Crystal & Symmetry & Theory & E$_{form}$ [eV per atom] \\
\hline
Cs$_{8}$KYZr$_{3}$As$_{8}$ & C2, no. 5 & r2SCAN & -0.89 \\
CdAs & Pbca, no. 61 & r2SCAN & -0.16 \\
Pd$_{4}$Cu$_{2}$AgH$_{3}$ & I4mm, no. 107 & r²SCAN+rVV10 & -0.07 \\
Ag2MnTeO6 & P-31c & r2SCAN & -1.11 \\